Simulation summary

Calculations on BaIrSb in P213 with r2SCAN+rVV10 yield a size of the Sb NMR quadrupolar coupling C_Q of 230 MHz and a highest pure quadrupole resonance frequency of antimony of 68.9 MHz.
Calculations on monoclinic V2TiSe4 in C2/m with r2SCAN yield a size of the V NMR quadrupolar coupling C_Q of 1.55 MHz and a highest pure quadrupole resonance frequency of vanadium of 0.324 MHz.
Calculations on monoclinic HfMnLi4O6 in C2 with r2SCAN+U yield a size of the Hf NMR quadrupolar coupling C_Q of 1152 MHz and a highest pure quadrupole resonance frequency of hafnium of 247 MHz.
With r2SCAN+rVV10, we obtain for rhombohedral UBi3Na3Se8 in R-3m a size of the Bi NMR quadrupolar coupling C_Q of 62.4 MHz and a highest pure quadrupole resonance frequency of bismuth of 9.62 MHz.
Calculations on triclinic PuCsHCl6 in P1 with r2SCAN+U yield a size of the H NMR quadrupolar coupling C_Q of 0.101 MHz and a highest pure quadrupole resonance frequency of hydrogen of 0.077 MHz.
With r2SCAN, we obtain for orthorhombic WBeZn2N4 in Pmn21 a size of the Be NMR quadrupolar coupling C_Q of 0.121 MHz, a highest pure quadrupole resonance frequency of beryllium of 0.065 MHz, a principal component of the electric field gradient at the tungsten site of -14.1 ×10²¹ V/m² and an electric field gradient asymmetry η at the tungsten nucleus of 0.96.
With r2SCAN, we obtain for CaRuGa2 in Pnma a size of the Ru NMR quadrupolar coupling C_Q of 72.4 MHz, a highest pure quadrupole resonance frequency of ruthenium of 19.7 MHz, a principal component of the electric field gradient at the gallium site of 12.5 ×10²¹ V/m², an electric field gradient asymmetry η at the gallium nucleus of 0.49, a size of the Ga NMR quadrupolar coupling C_Q of 51.8 MHz and a highest pure quadrupole resonance frequency of gallium of 26.9 MHz.
Calculations on trigonal Zn2MgSb2 in P-3m1 with r2SCAN yield a size of the Zn NMR quadrupolar coupling C_Q of 0.173 MHz, a highest pure quadrupole resonance frequency of zinc of 0.052 MHz, a principal component of the electric field gradient at the antimony site of 3.89 ×10²¹ V/m², an electric field gradient asymmetry η at the antimony nucleus of 0.00, a size of the Sb NMR quadrupolar coupling C_Q of 51.1 MHz and a highest pure quadrupole resonance frequency of antimony of 15.3 MHz.
Calculations on rhombohedral Sr2BN2Br in R-3m with r2SCAN yield a size of the B NMR quadrupolar coupling C_Q of 3.48 MHz, a highest pure quadrupole resonance frequency of boron of 1.74 MHz, a principal component of the electric field gradient at the nitrogen site of -0.53 ×10²¹ V/m², an electric field gradient asymmetry η at the nitrogen nucleus of 0.00, a size of the N NMR quadrupolar coupling C_Q of 0.262 MHz and a highest pure quadrupole resonance frequency of nitrogen of 0.196 MHz.
With r2SCAN+rVV10, we obtain for tetragonal aluminium antimonide in P42/mnm a size of the Sb NMR quadrupolar coupling C_Q of 12.0 MHz and a highest pure quadrupole resonance frequency of antimony of 3.58 MHz.
With r2SCAN+U, we obtain for trigonal USrCsCl6 in P-31c a size of the Sr NMR quadrupolar coupling C_Q of 10.2 MHz, a highest pure quadrupole resonance frequency of strontium of 1.70 MHz, a principal component of the electric field gradient at the chlorine site of -2.49 ×10²¹ V/m², an electric field gradient asymmetry η at the chlorine nucleus of 0.93, a size of the Cl NMR quadrupolar coupling C_Q of 4.91 MHz and a highest pure quadrupole resonance frequency of chlorine of 2.79 MHz.
Calculations on orthorhombic CaGeS2 in Pmn21 with r2SCAN yield a size of the Ge NMR quadrupolar coupling C_Q of 30.5 MHz and a highest pure quadrupole resonance frequency of germanium of 5.03 MHz.